{"formula": "gas-phase dissociative ionization e⁻ + BCl(OEt) → B(OEt)⁺ + Cl + 2 e⁻", "xc": "CCSD(T)//ωB97X-D3(BJ)", "remark": "not checked against measurements", "thermodynamic threshold energy at 0 K [eV]": 11.87}
{"formula": "reactant complex (RC) for the ligand-exchange reaction GaF3 + SiH3N(CH3)2 → Ga(N(CH3)2)F2 + SiH3F in the gas phase", "case": "total electron spin 0", "xc": "PW6B95-D3(BJ)//ωB97X-D3(BJ)", "remark": "not checked against measurements", "ΔH_298 with respect to the isolated reactants [kJ mol⁻¹]": -150.6}
{"formula": "gaseous CoCl2(AsH3)", "xc": "PBE0-D3(BJ)", "μ [D]": 4.94, "HOMO energy, E_HOMO [eV]": -7.81, "theoretical frontier orbital energy gap [eV]": 4.72, "zero-point vibrational energy [kJ mol⁻¹]": 69.5, "molar entropy under standard conditions of pressure, 298 K [J/(mol K)]": 401, "wavenumber of the strongest IR-active mode in the harmonic approximation [cm⁻¹]": 459}
{"formula": "a-InGaZnO (In:Ga:Zn = 1:3:2)", "case": "In atom (bonded to 6 O at 2.04 to 2.27 Å), defect-free quenched configuration #5", "xc": "r2SCAN with semicore states", "remark": "such values missed their lab check, which had only other elements; a learned potential made the glass", "¹¹⁵In quadrupole coupling C_Q (eQV_zz/h) [MHz]": -133}
{"formula": "AlMe3 adsorbed on bare amorphous Al2O3", "case": "coverage 0.90 per nm², intact", "xc": "rev-vdW-DF2//r2SCAN+rVV10", "remark": "not checked against measurements; one small patch, and a learned potential made the glass; at best metastable, as a reacted form is lower in r2SCAN+rVV10", "adsorption energy referenced to ½ (AlMe3)2 [eV]": -1.89}
{"formula": "Mo(110) surface with a 1/2 ML (2×1) oxygen overlayer in threefold sites", "case": "C atom (bonded to F and 2 C; one of 2 alike) of intact adsorbed hexafluorobutadiene, adsorbed at an areal density of 0.89/nm²", "xc": "r2SCAN ΔSCF on r2SCAN+rVV10 geometries", "remark": "not checked against measurements; a bond of the surface opens", "core-level C 1s binding-energy shift (relative to C bonded to 2 C and F in gaseous C4F6, after adding the adsorbate-free surface's work function) [eV]": -2.83, "initial-state part of the C 1s shift (relative to C bonded to 2 C and F in gaseous C4F6, after adding the adsorbate-free surface's work function) [eV]": -0.16, "final-state (screening) part of the C 1s shift (relative to C bonded to 2 C and F in gaseous C4F6, after adding the adsorbate-free surface's work function) [eV]": -2.67}
{"formula": "a-InGaZnO (In:Ga:Zn = 10:1:1)", "case": "In atom (bonded to 5 O; 2.56 Å from the defect) at an O vacancy (charge +2; the missing O was bonded to 3 In; nearest metals In at 1.9 Å, In at 2.2 Å, In at 2.6 Å, In at 3.5 Å and In at 3.7 Å)", "xc": "LAK on r2SCAN geometries", "remark": "such values missed their lab check, which had only other elements; a learned potential made the glass; the structure isn't a minimum in HSE06; includes a lasting rearrangement of the glass", "¹¹⁵In quadrupole coupling C_Q (eQV_zz/h) [MHz]": -318}
{"formula": "a-InGaO (In:Ga = 1:1)", "case": "In atom (neighbours O at 2.09, 2.15, 2.17 and 2.24 Å; H at 1.90 Å; nearest metal In at 3.21 Å; 1.9 Å from the defect) at an O vacancy holding one H (charge -1; as H on metal; the missing O was bonded to 4 In; nearest metals In at 2.1 Å, In at 2.3 Å, In at 2.3 Å, In at 2.6 Å and Ga at 3.1 Å)", "xc": "r2SCAN meta-GGA", "remark": "such values missed their lab check, which had only other elements; a learned potential made the glass; it may ionize in a larger cell; metals trap two of the electrons, and in HSE06 such forms are almost never as stable as charge +1", "¹¹⁵In quadrupole coupling C_Q (eQV_zz/h) [MHz]": 339, "EFG tensor asymmetry": 0.26}
{"formula": "reaction Ru(acac)2(CO)2(g) + 1/9 (CH3)3CNH2(g) → Ru(s) + Hacac(g) + 16/9 CH3CCH(g) + 2 CO2(g) + 1/9 HCN(g)", "case": "Hacac: acetylacetone (enol), acac: acetylacetonate", "xc": "RPBE//rev-vdW-DF2", "remark": "this method missed its lab check, putting depositions too far uphill", "reaction energy (electronic) [eV]": 2.51, "reaction free energy at 200 °C with each gas at 1 bar [eV]": -0.61, "reaction free energy at 300 °C with each gas at 1 bar [eV]": -1.20, "reaction free energy at 400 °C with each gas at 1 bar [eV]": -1.78}
{"formula": "amorphous InGaZnO4", "case": "Zn atom (bonded to 4 O; 2.64 Å from the defect) at interstitial H (charge -1; as a hydroxyl; nearest metals Zn at 2.6 Å, Zn at 2.7 Å, In at 2.7 Å, In at 2.9 Å and Zn at 3.4 Å)", "xc": "HSE06 on r2SCAN geometries", "remark": "such values missed their lab check; a learned potential made the glass; it may ionize in a larger cell; metals trap two of the electrons, and in HSE06 such forms are almost never as stable as charge +1", "⁶⁷Zn quadrupolar coupling constant C_Q [MHz]": -20.3}
{"formula": "zinc blende boron monophosphide", "case": "beryllium-for-boron substitution", "xc": "r2SCAN with HSE06 band edges", "remark": "this method missed its lab check", "most positive stable charge [e]": 0.00, "lowest stable defect charge state [e]": -1}
{"formula": "an isolated pair of neutral C and As atoms", "case": "lowest electronic state found", "xc": "scalar-relativistic r2SCAN", "E_HOMO at R = 0.125 Å [eV]": -2.59, "E_HOMO at R = 0.15 Å [eV]": -2.54, "E_HOMO at R = 0.2 Å [eV]": -2.52, "E_HOMO at R = 0.25 Å [eV]": -2.54, "E_HOMO at R = 0.3 Å [eV]": -2.54, "E_HOMO at R = 0.35 Å [eV]": -2.01}
{"formula": "glassy HfF4", "case": "reaction Hf* + F* + SiBr4(g) → HfBr* + SiFBr3(g) at a top Hf atom (originally bonded to 6 F), 1.39 nm^2 surface supercell", "xc": "rev-vdW-DF2//r2SCAN+rVV10", "remark": "not checked against measurements; one site of one small amorphous model", "ΔE_rxn for the ligand-uptake step [eV]": -0.26}
{"formula": "amorphous Ga-Zn oxide (Ga:Zn = 1:1)", "case": "Ga atom (neighbours O at 1.87, 1.92, 1.95, 1.95 and 1.97 Å; nearest metal Ga at 2.87 Å; 4.58 Å from the defect) at an O vacancy (charge +1; the missing O was bonded to 3 Ga; nearest metals Ga at 1.6 Å, Ga at 1.9 Å, Ga at 2.7 Å, Zn at 3.2 Å and Zn at 3.2 Å)", "xc": "r2SCAN meta-GGA", "remark": "a learned potential made the glass; this form is never the stable one in HSE06", "s-projected atomic spin population (PAW sphere) [electrons]": 0.001, "atomic p spin population (PAW sphere) [electrons]": 0.002, "local d spin magnetization in the PAW sphere [electrons]": 0.001}
{"formula": "low quartz (silicon(IV) oxide)", "case": "pair made of a carbon-for-silicon substitution and a fluorine-for-oxygen substitution, charge -1, C1 symmetry, local vibrational mode: the 2nd highest of 3, in a phonon gap", "xc": "PBEsol at r2SCAN's lattice", "remark": "its lab check passed, but had no case like this", "harmonic vibrational frequency [cm⁻¹]": 905}
{"formula": "slab of Si(100)-(2×1) with each dimer atom capped by one H and HCl subsequently added at an areal density of 1.7 nm⁻²", "case": "recoil ejection of Cl from the surface, T = 0 K, cell area A = 1.18 nm², E_recoil = 4.899 eV, outward and ⊥ surface, outermost Cl bound to 1 surface Si, single trajectory", "xc": "r2SCAN molecular dynamics", "Cl restoring force (t = 10.28 fs) [eV/Å]": 2.58, "Cl restoring force (t = 22.79 fs) [eV/Å]": 2.27, "Cl restoring force (t = 38.19 fs) [eV/Å]": 1.75, "Cl restoring force (t = 55.79 fs) [eV/Å]": 0.99, "Cl restoring force (t = 79.99 fs) [eV/Å]": 0.38, "Cl restoring force (t = 108.59 fs) [eV/Å]": 0.19}